First-principles data

DFT (r2SCAN) run on a-InGaZnO4 cooled at a rate of 270 × 10¹² K/s, Ga atom (bonded to 4 O; 3.28 Å from the defect) at interstitial H (charge +1; as a hydroxyl; nearest metals Zn at 2.5 Å, In at 2.8 Å, In at 2.8 Å, Ga at 3.0 Å and In at 3.1 Å) (remark: not checked against measurements; a learned potential made the glass; without the cell's charged background, about 0.2 eV higher per unit of positive charge; with the core hole its sign may differ) finished: initial-state Ga 1s binding-energy shift (relative to its element's mean in the defect-free film) = 0.03 eV, initial-state Ga 1s binding-energy shift (relative to the same atom without the defect) = 0.12 eV
DFT (r2SCAN) run on amorphous In-Ga-Zn oxide (In:Ga:Zn = 3:2:1), Ga atom (neighbours O at 1.82, 1.87, 1.88 and 1.90 Å; nearest metal Zn at 2.99 Å; 2.31 Å from the defect) at an O vacancy (charge +1; the missing O was bonded to 2 In and 2 Ga; nearest metals In at 2.1 Å, Ga at 2.3 Å, In at 2.3 Å, Ga at 2.4 Å and In at 3.0 Å) (remark: not checked against measurements; a learned potential made the glass; it may ionize in a larger cell; this method's Ga and In couplings were 30 to 70% too small in two measured radicals; the isotropic part lacks core polarization; this form is never the stable one in HSE06) finished: isotropic ⁶⁹Ga hyperfine coupling = 107 MHz, principal ⁶⁹Ga hyperfine value (smallest in size) = 104 MHz, principal ⁶⁹Ga hyperfine value (middle in size) = 105 MHz, principal ⁶⁹Ga hyperfine value (largest in size) = 114 MHz
optB88-vdW//rev-vdW-DF2 run on decomposition of surface-bound SiHCl to SiCl* and H* on Ru/Si-terminated CsCl-type RuSi (110) (remark: not checked against measurements) finished: reaction energy (each species adsorbed separately) = 0.09 eV
PBEsol + non-self-consistent spin-orbit coupling on rescaled r²SCAN geometries run on Rh (Fm-3m), free-standing 1.14 nm thick (100) film, 6 atomic layers, 300 K, current along [001] (remark: not checked against measurements) finished: ballistic conductance per width (Fermi level shifted by -0.2 eV) = 27.0 G₀/nm, ballistic conductance per width (Fermi level shifted by -0.1 eV) = 27.0 G₀/nm, ballistic conductance per width (Fermi level shifted by +0.1 eV) = 25.4 G₀/nm, ballistic conductance per width (Fermi level shifted by +0.2 eV) = 26.1 G₀/nm